DFT results

Calculations on Pt substituting for Pd in SrPd4Al8 in C2/m (1 in 8) with DFT-HSE06 yield an electronic DOS in a window of about ±0.4 eV centered on the Fermi energy of 0.235 states/eV per atom.
With r2SCAN+D3(BJ), we obtain for a (0001)-oriented CuAl4 surface in R-3m (film 11.1 angstroms in thickness) a work function Φ of 3.90 eV.
Calculations on a neutral B vacancy (8-fold site) in Ti3AlB4 in Pmmm (32-atom simulation cell) with DFT-r2SCAN yield an average outward movement of the atoms coordinating the defect site of 0.055 angstrom and a greatest distance moved by any host atom of 0.057 angstrom.
With PET-MAD-S 1.6 (machine-learned potential), we obtain for As at the Sb position (next to 1 Ga and 3 In) in In3Ga2AlSb6 in Pm (1 in every 12 substituted) an energy of substitution of -0.28 eV.
Calculations on the neutral W self-interstitial in VNbW2O10 in P4mm (28-atom simulation cell) with PBEsol+DMFT yield a max. long-lived d moment (PM state) of 0.903 μ_B and a highest instantaneous on-site magnetic moment of the d electrons of 1.586 μ_B.
Calculations on a neutral S vacancy (3-fold site) in a sheet of TiSnSSe3 (36-atom simulation cell, with respect to the elemental phases) with DFT-r2SCAN yield a ΔE_f of 0.94 eV.
With DFT-PBEsol, we obtain for a (1 0 0)-oriented HfNb2B4 surface in Immm (film 7.9 angstroms in thickness) an electronic DOS in a window of about ±0.2 eV centered on the Fermi energy of 0.304 states/eV per atom.
Calculations on a (1 1 0)-oriented Hf2Zr2NbN5 surface in I4mm (film 9.0 angstroms in thickness) with r2SCAN+SOC yield a work function Φ of 2.18 eV.
With DFT-PBEsol, we obtain for InAl3P2As2 in Amm2 a cell volume per atom of 22.8 Å³/atom.
With DFT-PBEsol, we obtain for Sc on a lattice site in α-protactinium (1 in every 32 substituted) an energy of substitution of 0.56 eV.
Calculations on CsBiSTe in R3m with DFT-r2SCAN yield a shear modulus (VRH average) of 16.94 GPa, a Young's modulus (Voigt–Reuss–Hill average) of 43.18 GPa, an elastic stiffness constant C11 of 55.18 GPa, an elastic stiffness constant C12 of 17.93 GPa, an elastic stiffness constant C13 of 21.16 GPa and an elastic stiffness constant C33 of 56.71 GPa.
Calculations on a (0 1 0)-oriented MoCr surface in Cmmm (film 12.8 angstroms in thickness) with DFT-PBEsol yield a surface energy γ of 3.04 J/m^2.